Simulation summary

With HISS, we obtain for substitutional iron on the gallium site next to a gallium vacancy defect in wurtzite GaN (#186) (M_tot = 6 μ_B at q = -2, M_tot = 5 μ_B at q = -3, metastable state at q = -3) (remark: the spin is unsure) a configuration-coordinate difference ΔQ between the q = -2 and q = -3 equilibrium geometries of 1.70 amu^½ Å and a maximum ionic displacement between the -2 and -3 charge states of 0.11 Å.
Calculations on the reaction AlH3(N(CH3)3)* → AlH2(N(CH3)3)* + H* on Al/Rh-terminated RhAl(110) precovered with 15.8 Rh per nm² (1.01 nm² surface supercell) with rev-vdW-DF2 (remark: this method missed its lab check on clean surfaces' barriers; the clean surface's value is doubtful) yield a difference in gas-referenced transition-state energy between the covered and clean surfaces (covered − clean) of -0.58 eV.